| formula | space group | case | method | remark | result |
|---|---|---|---|---|---|
| ordered Hf$_{0.5}$Zr$_{0.5}$O$_{2}$ | No. 7 | La$_\text{Hf}$–Al$_\text{Hf}$ complex, polar orthorhombic phase, Hf and Zr in alternate (001) planes, charge -1, spin 1/2, about C1 symmetry, nucleus: Al with 6 O at 1.88 to 2.02 Å, part of the defect, 1.88 Å from the atom with the most spin | PBEsol on HSE06 geometries | this charge is never the stable one | quadrupole coupling constant C$_{Q}$(²⁷Al) -5.45 MHz; atomic spin population (Voronoi partitioning) -0.007 electrons |
| V_O near the interface of m-ZrO$_{2}$ (001) over amorphous SiO$_{2}$ | - | at a depth of 3.5 Å in amorphous SiO$_{2}$ from interface 2, 2-fold coordinated by Si | HSE06 | one site in one model; a nearby site is lower; a lower state of another sort isn't counted; includes a wider rearrangement of the stack; this method missed its lab check | effective U for charge state +1 -1.99 eV |
| COOH adsorbate on Ru(10$\bar{1}$5) with a preadsorbed Me-amd density of 2.4 nm⁻² | - | 1.69 nm² cell, Me-amd: N,N'-dimethylacetamidinate | RPBE//rev-vdW-DF2 | the same calculation in rev-vdW-DF2 missed its lab check on clean surfaces | formation energy relative to H$_{2}$O(g), CH$_{4}$(g) and H$_{2}$(g) 1.99 eV |
| tausonite (strontium titanate) | - | point defect Ag$_\text{Sr}$, at the chemical-potential limit giving the lowest formation energy, Δμ(Ag) = 0 eV, Δμ(Sr) = -6.15 eV (elemental references) | r²SCAN with HSE06 band edges | not checked against measurements | defect formation energy ΔH$_{D}$,q (q = +3, E$_{F}$ = E$_{V}$) -0.27 eV; defect formation energy ΔH$_{D}$,q (q = +2, E$_{F}$ = E$_{V}$) 0.45 eV; defect formation energy ΔH$_{D}$,q (q = +1, E$_{F}$ = E$_{V}$) 0.99 eV; defect formation energy ΔH$_{D}$,q (q = -1, E$_{F}$ = E$_{V}$) 2.56 eV; formation energy with the Fermi level at midgap 0.89 eV |
| reaction CHC(O)CHC(CH)O* + O* → CHC(O)CC(CH)O* + OH* on the Ir(100) surface | - | - | RPBE//rev-vdW-DF2 | not checked against measurements | surface reaction energy ΔE, each adsorbate in its own cell -0.82 eV |
| the reactant complex of the gas-phase protolysis Ga(CH3)2F + HF → Ga(CH3)F2 + CH4 | - | singlet | PW6B95-D3(BJ)//ωB97X-D3(BJ) | not checked against measurements | enthalpy change from the free reactants at 298 K -45.8 kJ mol⁻¹ |
| combined attack of HF and H$_{3}$O⁺ on a Ge(OH)$_{3}$-SiH$_{3}$ cluster representing SiGe with Ge–Si bond rupture in aqueous medium | - | 3 additional explicit water molecules, 1 M preassociated etchant, alternative associative pathway, not the lowest path found | ωB97M-V/SMD//B3LYP-D4 | this method missed its lab check; ωB97M-V's barriers for Ge and SiGe are far above those from measured etch rates | Gibbs energy of activation at 25 °C taken as the largest increase from the reactants or any preceding minimum 196.8 kJ mol⁻¹ |
| Si(100)-(2×1) with 0.5 ML OH and 0.5 ML H, one of each per dimer, every OH on the same side of the dimer row | - | reaction O-H* + Sn(NMe2)4 → O-Sn(NMe2)3* + HNMe2 (first ligand exchange), 1.18 nm² surface cell | r²SCAN+rVV10 | - | transition-state interatomic distance of the H–N bond made in the reaction 1.38 Å; transition-state interatomic distance of the Sn–O bond made in the reaction 2.69 Å; R(O-H) in the transition-state geometry, bond broken 1.12 Å; R(Sn-N) in the transition-state geometry, bond broken 2.12 Å; lower bound on ν$_{imag}$ at the transition state 250 cm^-1 |
| hydroxylated bixbyite-phase Y$_{2}$O$_{3}$(111) with 3.1 × 10¹⁴ bridging OH per cm² | - | band of the rock of CH3 bonded to Si (the highest in wavenumber of 3 such; 3 modes per cell) at the reacting site after the step O-H* + SiMe3(NMe2) → O-SiMe3* + HNMe2, cell area 1.9 nm² | rev-vdW-DF2 | not checked against measurements; the product may have lower forms | surface-normal component of the infrared intensity per cell 9.5 km/mol |
| a-InGaZnO$_{4}$ with OH coverage of 6.9 nm⁻² | - | C atom (bonded to 3 H and N; C-N 1.46 Å) of intact adsorbed ZrCp(NMe2)3, coverage 0.86 × 10¹⁴ cm⁻² | HSE06 ΔSCF on r²SCAN+rVV10 geometries | not checked against measurements; one small patch, and a learned potential made the glass; the surface is metastable, as it has a lower form; at best metastable, as a reacted form is lower | carbon 1s binding energy minus that of carbon bonded to 3 hydrogen atoms and one nitrogen atom in gaseous ZrCp(NMe2)3 -1.19 eV |
| shorted MIM capacitor with a wurtzite AlN(0001) dielectric and W(110) electrodes | - | 8 cation planes thick, bcc W strained to fit the film, abrupt single-domain model, polarized from bottom to top, with one N vacancy in the layer of cation plane 4 from the bottom, one per 42 Å², neutral cell, planes counted from the interface that the polarization points away from | r²SCAN+rVV10 | not checked against measurements | N(E$_{F}$) in cation plane 7 0.0038 per eV per cation; N(E$_{F}$) in cation plane 8 0.019 per eV per cation |
| α-cristobalite SiO2(101) with 4.9 single silanols per nm² | - | band of the antisymmetric N-H stretch of NH2 bonded to N and Ru (one mode per cell) at the reacting site after the step O-Ru(EtCp)* + N2H4 → O-Ru(NHNH2)* + EtCpH (earlier: Ru(EtCp)(dmpd) binds at O-H and loses dmpd as Hdmpd; dmpd = 2,4-dimethylpentadienyl), 1.6 nm² cell | rev-vdW-DF2 | such values missed their lab check in r2SCAN+rVV10; the product may have lower forms | band position (harmonic approximation) 3373 cm^-1 |
| α-alumina | - | Y$_\text{Al}$–La$_\text{Al}$ complex, charge -1, spin 1/2, about C1 symmetry, nucleus: Al with 6 O at 1.78 to 2.06 Å, 4.89 Å from the atom with the most spin | HSE06 | the isotropic part lacks core polarization | ²⁷Al isotropic hyperfine coupling constant 46.5 MHz; ²⁷Al anisotropic hyperfine constant b (A∥ = a + 2b) 1.69 MHz |
| the aqueous cleavage of the Ti-O bond of Ti(OH)3-OTi(OH)3 (a cluster model of TiO2) by acetic acid | - | 3 further explicit waters, etchant at 1 mol/L, a path on which the metal first binds the new group | PBE0-D3(BJ)/SMD//B3LYP-D4 | this method missed its lab check; rough, as its top isn't a saddle; B3LYP-D4 and ωB97M-V disagree, so the saddle may be misplaced; the metal has fewer neighbors than in many solids, so may react far more easily than its film; the metal may hold too few waters; ωB97M-V's barriers on metals are below measured ones; forms with a further bridge, which can be much lower, were left out | Gibbs energy of activation at 25 °C taken as the largest increase from the reactants or any preceding minimum on or off the reaction path 47.2 kJ mol⁻¹; log10 of the Eyring rate constant per bond (s⁻¹) at 25 °C and 1 M etchant 4.5 |
| chd* → cyclo[CH$_{2}$CHCHCHCHCH]* + H* on Mo(110) at an Br precoverage of 5.3 nm⁻² | - | 1.12 nm² cell, chd: 1,3-cyclohexadiene | harmonic transition-state theory on optB88-vdW//rev-vdW-DF2 | the same calculation in rev-vdW-DF2 missed its lab check on clean surfaces' barriers; the layer rearranges into a higher form than its reference, and a lower one may exist; any barrier to entering the layer is left out; may be too fast, as any rise to the separated fragments isn't counted | log10 of the reactive sticking coefficient at 300 °C, neglecting site blocking by the layer 0.0 |
| lanthanum- and scandium-doped Pca2_1 ZrO$_{2}$ with the two dopants on 3.12% and 3.12% of the cation sites respectively and 1.56% of the O sites vacant for charge compensation | - | no applied stress, one SQS realization with cell contents Zr$_{30}$LaScO$_{63}$ | r²SCAN+rVV10 | - | density 5.974 g/cm³; effective polar vibrational mode frequency 299 cm^-1 |
| clean (010) face of orthorhombic NiSi (Pnma, shortest axis b) | - | C atom (bonded to 3 C and O) of intact adsorbed tBuOH, coverage 0.89 × 10¹⁴ cm⁻² | RPBE ΔSCF on r²SCAN+rVV10 geometries | its lab check passed, but had no case like this; the thin slab distorts; the surface is metastable, as it has a lower form | C 1s core-level binding energy relative to E$_{F}$ (calibrated against one experimental peak) 287.30 eV |
| β-Si$_{3}$N$_{4}$(0001) with 6.0 NH$_{2}$/nm² and 6.0 NH/nm² | - | band of the N-H stretch of hydrogen-bonded NH2 bonded to Si (the lower in wavenumber of 2 such; one mode per cell) at the reacting site before the step N-Hf(NH2)(NMe2)2* + NH3 → N-Hf(NH2)2(NMe2)* + HNMe2 (earlier: Hf(NMe2)4 binds at N-H and loses NMe2 as HNMe2, then NH3 replaces the grafted group's NMe2 with NH2, releasing HNMe2), cell area 1.5 nm² | r²SCAN+rVV10 | such values missed their lab check in r2SCAN+rVV10; rough for a hydrogen-bonded group | fundamental frequency in the Morse oscillator model 3098 cm^-1 |
| monoclinic HfO2(001) on amorphous SiO2 | - | O atom (bonded to 2 Si at 1.63 Å with an angle of 135°; 4.0 Å from the defect's centre; 4.5 Å into the amorphous SiO2 from the other interface) at interstitial H (charge +1; 6.7 Å into the amorphous SiO2 from the interface) in a stack | r²SCAN ΔSCF on HSE06 geometries | atoms' shifts narrowly missed their lab check; one small model of the interface | O 1s BE shift vs. the same atom without the defect 0.77 eV |
| bare GaN(10-10) | - | ordered monolayer of the sulfonic acid C12H26O3S (R-SO3H → RSO3* + H*, R = dodecyl, H* on a surface anion), 4.06 molecules per nm², 2 per cell | optB88-vdW on rev-vdW-DF2 geometries | this kind of calculation missed its lab check; such changes were mostly too negative | surface-dipole contribution to the work function change on coating (vacuum-level step, no band bending) -0.09 eV |
| bare non-crystalline HfO$_{2}$ | - | surface Hf atom (bonded to 5 O, and to Br of the adsorbate; 1.7 Å below the adsorbate-free surface's top heavy atom) beside reacted HBr (split into Br (on Hf) and H (on O)), coverage 0.84 × 10¹⁴ cm⁻² | r²SCAN ΔSCF on r²SCAN+rVV10 geometries | its lab check passed, but had no case like this; one small patch, and a learned potential made the glass; other products may be lower; less sure for a transition metal in a compound | Hf 4f7/2 CLS relative to the substrate component 0.27 eV; initial-state component of the Hf 4f7/2 binding energy shift with respect to the substrate line 0.29 eV; final-state component of the Hf 4f7/2 CLS (referenced to the substrate line) -0.02 eV |
| first saddle point along the path for aqueous-phase Si–N cleavage by H$_{2}$F$_{3}$⁻ in a Si(NH$_{2}$)$_{2}$(OH)–NH$_{2}$ cluster representing silicon nitride | - | 3 further explicit waters, etchant at 1 mol/L, associative path; at this point: Si-F forms | ωB97M-V/SMD//B3LYP-D4 | - | bond order (Wiberg) of the Si–N linkage to the departing fragment 0.78; IAO charge on the central Si atom 1.81 e; leaving N atom charge (IAO) -1.01 e; Si-F Wiberg bond order (forming bond) 0.14 |
| silicon (space group Fd-3m) substitutionally doped with beryllium to 3.9×10²⁰ atoms/cm³ (0.781 atomic percent) | - | periodic dopants in charge state q = 0, undoped lattice parameters from r2SCAN, w/o SOC | HSE06 on r²SCAN geometries | not checked against measurements; the mass is rough, as the band is strongly mixed | doped-to-undoped band velocity ratio at the Fermi surface, corrected for supercell band folding 0.94 |
| bare TiN(100) | - | ordered monolayer of C6H6O (R-OH → RO* + ½ H2, R = phenyl) | BEEF-vdW on rev-vdW-DF2 geometries | not checked against measurements; a small difference, which magnifies errors | grafting energy per additional molecule between grafting densities of 3.74 and 4.48 nm⁻² (negative = favourable) -1.4 eV |
| gas-phase reaction MoO2Br2 + Si(NH2)4 → MoO2(NH2)Br + SiBr(NH2)3 | - | second reactant: a molecular model of an amino group; surface modeled: silicon nitride | ωB97X-D3(BJ) | - | length of the first reactant's molybdenum–bromine bond undergoing reaction 2.38 Å; Mayer bond order in reactant 1 of the Mo–Br bond involved in the reaction 1.03; q$_{Hirshfeld}$(Mo) in the first reactant 0.83 e; d(Si–N) of the reacting bond in the second reactant 1.72 Å; Si–N Mayer bond order in the second reactant (reacting bond) 1.18; Hirshfeld atomic charge q(Si) in the second reactant 0.46 e |
| P-4m2 Si$_{3}$Ge with 3.8×10²⁰ In atoms/cm³ occupying 3.12% of the Ge positions | - | ordered alloy, periodic dopants in charge state q = 0, undoped lattice parameters from r2SCAN, w/o SOC | LAK on r²SCAN geometries | not checked against measurements | Fermi level depth below the valence band maximum (undoped host, rigid-band approximation, same hole concentration) 0.182 eV; density of states at the Fermi energy for a rigid-band model of the pristine host with equal hole density 3.4e+21 per eV per cm³ |
| transition state of the gas-phase protolysis Ir(EtCp)(CO)2 + CH3OH → Ir(CH3O)(CO)2 + EtCpH | - | singlet path; EtCpH: 1-ethylcyclopentadiene | ωB97X-D3(BJ) | - | H···C separation in the nascent bond 1.28 Å; Mayer's bond order for the nascent hydrogen-carbon bond 0.59 |
| amorphous Ga$_{2}$O$_{3}$ | - | O atom (bonded to 3 Ga; to 4 Ga without the defect; 2.61 Å from the defect) at interstitial H (charge -1; as H on metal; nearest metals Ga at 1.5 Å, Ga at 2.5 Å, Ga at 2.8 Å, Ga at 3.0 Å and Ga at 3.2 Å) | r2SCAN | not checked against measurements; a learned potential made the glass; usually not the lowest form at this charge; includes a lasting rearrangement of the glass; without the cell's charged background, about 0.2 eV higher per unit of positive charge; with the core hole its sign may differ | initial-state oxygen 1s core-electron binding energy minus its mean value in the film without defects 0.41 eV; O 1s BE shift (initial state only, same atom, defective minus pristine) 0.20 eV |
| wurtzite ZnO doped with 8.33% Cd on the cation sites | - | (0001) film, -3% biaxial strain, one Zn$_{44}$Cd$_{4}$O$_{48}$ SQS | r²SCAN+rVV10 | - | density 6.071 g/cm³; effective IR-active phonon frequency for E ⊥ c 408 cm^-1; effective polar-mode frequency along the c-axis 421 cm^-1 |
| zinc blende Si$_{0.5}$Ge$_{0.5}$ | - | point defect Hg$_\text{Si}$, an ordered alloy, charge 0, spin 1, about C3v symmetry, nucleus: Ge with 4 Si at 2.40 to 2.41 Å, 3.83 Å from the atom with the most spin, mean of 6 alike | PBEsol on HSE06 geometries | the ground state is unsure; the isotropic part lacks core polarization | isotropic hyperfine coupling A$_{iso}$ of the ⁷³Ge nucleus -2.71 MHz; anisotropic ⁷³Ge hyperfine coupling constant b (A∥ = a + 2b) -0.89 MHz |
| clean Ge(001)-(2×1) | - | reaction Si2H6(g) → Si2H5* + H* (dissociative adsorption; Si2H5 goes to the Ge atom and H to the B atom) at the two atoms of one dimer (bare Ge and bare B), 2.56 nm² surface cell | RPBE//r²SCAN+rVV10 | not checked against measurements | E$_{ads}$ before reaction (negative = bound) 0.41 eV; reaction energy at the most stable site found, from separated reactants to product -0.96 eV |
| gas-phase protolysis MoH2Cp2 + CH3CH2OH → MoH(CH3CH2O)Cp2 + H2 | - | - | PW6B95-D3(BJ)//ωB97X-D3(BJ) | the same calculation in ωB97M-V missed its lab check on transition metals' reaction enthalpies | H(products) − H(reactants) at 298 K 22.5 kJ mol⁻¹ |